- hexagonal Br1 Sb1 Se1 in #186: DFT (LDA) ΔHf -0.5 eV/atom
- trigonal Al2 Ga2 N1 P3 in #156: DFT-PBEsol ΔHf -0.4 eV/atom
- NbFe2 in Fd-3m, spins ferromagnetic: DFT-PBEsol ΔHf -0.2 eV/atom [experimental value: NbFe2 (P63/mmc): formation enthalpy = -11.1 kcal/mol (298 K)]
- orthorhombic Ga2 In1 N6 Y3 in #38: PET-OMat-S (machine-learned potential) ΔHf -0.8 eV/atom
- monoclinic Ag1 Cu1 Ru6 in #12: hybrid DFT (HSE06) ΔHf 0.5 eV/atom
- orthorhombic Na3 P1 S4 in #31: DFT-PBEsol ΔHf -0.8 eV/atom
- tetragonal Cd3 Fe2 Tb12 in #139: DFT-PBE ΔHf -0.1 eV/atom
- Cd5Se4Te in I4/mmm: MACE-MPA-0 (machine-learned potential) ΔHf -0.4 eV/atom
- rhombohedral Fe3 Ga1 Mn2 S8 in #166: DFT (r2SCAN) (remark: doubtful: the cell isn't fully relaxed) ΔHf -0.6 eV/atom
- orthorhombic ordered HgSi0.25Ge0.75 in #25: hybrid DFT (HSE06) (remark: doubtful: it includes the strain energy of another functional's geometry) ΔHf 0.2 eV/atom
- orthorhombic Lu2 Pt1 in #62: PET-MAD-S 1.6 (machine-learned potential) ΔHf -1.0 eV/atom
- Co5Si in P-3m1: MACE-MPA-0 (machine-learned potential) ΔHf -0.1 eV/atom
- monoclinic Bi2 Co1 La4 in #11: DFT-PBEsol ΔHf -0.6 eV/atom
- BaAl2Si2O8 in P-3: DFT-PBEsol ΔHf -3.1 eV/atom [experimental value: BaAl2Si2O8 (phase not stated): formation enthalpy = -4222.1 kJ/mol (298 K)]
- tetragonal Ir1 Mo1 Ni3 Ru3 in #115: DFT (LDA) ΔHf 0.0 eV/atom
- hexagonal Co12 Mo2 Ta1 W1 in #187: DFT (r2SCAN) (remark: doubtful: it includes the strain energy of another functional's geometry) ΔHf 0.0 eV/atom
- cubic Ba1 O6 Sr1 V1 Zr1 in #216: DFT-PBEsol ΔHf -3.1 eV/atom
- Ag2PF8 in C2/m: HSE06+D3(BJ) (remark: doubtful: it includes the strain energy of another functional's geometry) ΔHf -1.9 eV/atom
- orthorhombic Ge1 Mo1 W2 in #40: PET-OMat-S (machine-learned potential) ΔHf 0.1 eV/atom
- CaRuAs in P4/nmm: BEEF-vdW ΔHf -0.6 eV/atom
- tetragonal Np1 Os2 Si2 in #139: DFT-PBEsol ΔHf -0.4 eV/atom
- monoclinic ordered Mg0.5Zn0.5SnTe2 in #10: PET-MAD-S 1.6 (machine-learned potential) ΔHf -0.4 eV/atom
- In2Al5P5As2 in R3m: DFT (r2SCAN) ΔHf -0.6 eV/atom
- orthorhombic La1 Mg1 O4 Y1 in #39: MACE-MPA-0 (machine-learned potential) ΔHf -3.3 eV/atom